Formula & Symmetry & Case & Theory & Remark & Result \\
\hline
orthorhombic (Pca2_1) ZrO$_{2}$(001) ferroelectric capacitor with Mo(110) electrodes at zero bias & - & 8 cation planes thick, bcc Mo strained to fit the film, abrupt single-domain model, polarization counted from cubic fluorite, with 1/2 F added for each outermost cation at its top interface, polarized toward the top interface, at the interface that the polarization points away from & r²SCAN+rVV10 & not checked against measurements & distance from the film's outermost cations to the electrode's first plane 2.79 Å; buckling of the electrode's first plane 0.27 Å; Bader charge of the nearer half of the electrode 3.11 e/nm²; mean Bader charge of the film's outermost O -1.25 e; greatest height of the film's O beyond its outermost cations 1.50 Å \\
non-crystalline Ga$_{2}$O$_{3}$ & - & O atom (bonded to 3 Ga; 3.65 Å from the defect) at an O vacancy holding two H (charge 0; as two H on metals; the missing O was bonded to 3 Ga; nearest metals Ga at 1.6 Å, Ga at 2.0 Å, Ga at 2.1 Å, Ga at 3.0 Å and Ga at 3.6 Å) & LAK on r²SCAN geometries & such values missed their lab check; a learned potential made the glass & quadrupole coupling C_Q of ¹⁷O 4.97 MHz \\
amorphous indium zinc oxide with an atomic In:Zn ratio of 5:1 & - & O atom (bonded to 3 In and 1 Zn; 3.01 Å from the defect) at an O vacancy holding two H (charge 0; as two H on metals; the missing O was bonded to 3 In; nearest metals In at 1.8 Å, In at 2.3 Å, In at 2.4 Å, In at 3.1 Å and In at 3.3 Å) & DFT (r2SCAN) & such values missed their lab check; a learned potential made the glass; the sign means little, as η is near 1 & quadrupole coupling C_Q of ¹⁷O -3.27 MHz; field-gradient asymmetry η 0.90 \\
CdTe (space group F-43m) doped with 9.0×10²⁰ cm⁻³ I occupying 6.25% of the Te sublattice & - & periodic doping, neutral charge state, lattice vectors held at pristine r2SCAN+rVV10 values, SOC off & HSE06 on r²SCAN geometries & this method missed its lab check & theoretical change in the band gap on doping (between the host-like band edges) -0.038 eV \\
amorphous indium gallium zinc oxide with an atomic ratio of In:Ga:Zn = 2:1:3 & - & In atom (bonded to 6 O; 2.65 Å from the defect) at interstitial H (charge -1; as H on metal; nearest metals Zn at 1.7 Å, Ga at 1.8 Å, In at 2.6 Å, Ga at 3.0 Å and Zn at 3.0 Å) & DFT (r2SCAN) & such values missed their lab check, which had only other elements; a learned potential made the glass; usually not the lowest form at this charge & quadrupole coupling C_Q of ¹¹⁵In -219 MHz; field-gradient asymmetry η 0.22 \\
hydroxylated monoclinic HfO$_{2}$(-111) with terminal and bridging OH densities of 2.3 and 2.3 nm⁻² respectively & - & band of the symmetric Hf-O stretch of O bonded to two Hf and Mo (mixed with the antisymmetric Mo-F stretch of F bonded to Hf and Mo; Hf-O stretch of OH bonded to two Hf; one mode per cell) at the reacting site before the step O-MoF5* + H2O → O-MoF4(OH)* + HF (earlier: MoF6 binds at O-H and loses F as HF), cell covering 1.3 square nanometres & r²SCAN+rVV10 & such values missed their lab check in r2SCAN+rVV10; other bonds also changed, which the equation doesn't show; less sure, as it couples to atoms that were held & harmonic wavenumber 433 cm-1; harmonic wavenumber with D in place of H 431 cm-1 \\
bare Ti(0001) surface & - & surface Ti atom (bonded to 9 Ti, and to Cl of the adsorbate; level with the adsorbate-free surface's top heavy atom; one of 5 alike) beside the adsorbed product of the step MoCl5 → MoCl4* + Cl*, adsorbate coverage of 0.84 per nm² & r²SCAN+rVV10 & the product may have lower forms & shortest bond length Ti-Ti 2.77 Å; longest bond length Ti-Ti 3.01 Å; bond length Ti-Cl (to the adsorbate) 2.52 Å \\
otherwise H-terminated Si(001)-2×1 & - & band of the antisymmetric Ge-H stretch of GeH2 bonded to two Ge (one mode per cell) at the reacting site after the step Ge2H6(g) → Ge2H5* + H* (at the two atoms of one dimer (bare Si and bare Ge)), cell covering 2.4 square nanometres & DFT-PBEsol & the product may have lower forms & harmonic wavenumber 2065 cm-1 \\
substrate-free Hf$_{0.5}$Zr$_{0.5}$O$_{2}$ film with a thickness of 8 cation layers, cut parallel to the (101) plane of the polar Pca21 crystal & - & polar axis along c, alternating Hf and Zr planes, 1 HF adsorbed per 37 Å² surface cell on each side & r²SCAN+rVV10 & not checked against measurements; includes the effect of the field from its faces' net charge; the bare film is only metastable; it may have no barrier to the lower form; only metastable & energy change from the bare film (per HF taken up, negative if favorable) -2.989 eV \\
bare Rh(111) surface & - & surface Rh atom (bonded to 9 Rh, and to Cl and Ga of the adsorbate; 0.1 Å above the adsorbate-free surface's top heavy atom) beside reacted GaCl3 (split into ClGa (on Rh) and 2 × Cl (on Rh)), adsorbate coverage of 1.01 per nm² & RPBE ΔSCF on r²SCAN+rVV10 geometries & its lab check passed, but had no case like this; other products may be lower & core-level Rh 3d5/2 binding energy (from the Fermi level, calibrated to one measured line) 306.87 eV; core-level Rh 3d5/2 binding-energy shift (relative to the substrate's own line) -0.35 eV \\
α-quartz silica & - & ($\mathrm{F_{O}}$–$\mathrm{H_{i}}$) defect complex, spin magnetic moments of 1 and 0 μB in charge states +1 and 0, respectively & hybrid DFT (HSE06) & one charge is never the lowest (negative U) & mass-weighted displacement ΔQ between the charge states (+1/0) 5.58 amu^½ Å; largest displacement of an atom between the charge states (+1/0) 0.74 Å \\
SiO2 on the polar faces of GaN & - & Ga atom (bonded to 3 N at 1.98 to 2.02 Å; 3.0 Å from the defect's centre; 0.6 Å into the GaN from the interface at the Ga face (0001) of GaN) at an O vacancy with added F (charge 0; spin moment 1 μB; 1.0 Å into the amorphous SiO2 from the interface at the Ga face (0001) of GaN) in a stack & HSE06 ΔSCF & atoms' shifts narrowly missed their lab check; one small model of the interface; the mean of any spin-split line & core-level Ga 2p binding-energy shift (relative to the mean line inside the GaN without the defect) -0.23 eV \\
hexagonal lanthanum oxide & #164 & $\mathrm{Si_{La}}$ defect, charge 0, spin 1/2, about Cs symmetry, nucleus: O with 4 La at 2.33 to 2.44 Å, 2.44 Å from the atom with the most spin, mean of 2 alike & r²SCAN on HSE06 geometries & this charge is never the stable one; probably depends on the cell's size; in a test radical the isotropic part was over 25% off the all-electron value & isotropic ¹⁷O hyperfine coupling a -4.56 MHz; axial ¹⁷O hyperfine coupling b (A∥ = a + 2b) -4.20 MHz \\
wurtzite AlN & P63mc & Ce on Al's site, neutral, 1 unpaired electron, averaged over directions & r²SCAN + T-matrix and Boltzmann transport & this method missed its lab check; leaves out scattering by the defect's spin or reorientation & lattice thermal conductivity at 300 K (1e17 defects/cm³) 340 W/(m K); lattice thermal conductivity at 300 K (1e18 defects/cm³) 318 W/(m K); lattice thermal conductivity at 300 K (1e19 defects/cm³) 244 W/(m K); lattice thermal conductivity at 300 K (1e20 defects/cm³) 110 W/(m K); lattice thermal conductivity at 300 K (1e21 defects/cm³) 29.2 W/(m K) \\
wurtzite gallium nitride & - & ($\mathrm{B_{Ga}}$–$\mathrm{Mg_{Ga}}$) defect complex, charge 0, spin 1/2, about C1 symmetry, nucleus: Mg with 4 N at 2.03 to 2.13 Å, part of the defect, 3.81 Å from the atom with the most spin & PBEsol on HSE06 geometries & - & quadrupole coupling eQVzz/h of ²⁵Mg 4.46 MHz; net spin on the atom (in its Voronoi cell) 0.000 electrons \\
B4 zinc oxide & - & $\mathrm{Te_{O}}$ defect, charge +1, spin 1/2, about C1 symmetry, nucleus: O with 4 Zn at 1.94 to 1.99 Å, 3.25 Å from the atom with the most spin & r²SCAN on HSE06 geometries & in a test radical the isotropic part was over 25% off the all-electron value & isotropic ¹⁷O hyperfine coupling a -10.5 MHz; axial ¹⁷O hyperfine coupling b (A∥ = a + 2b) -6.58 MHz \\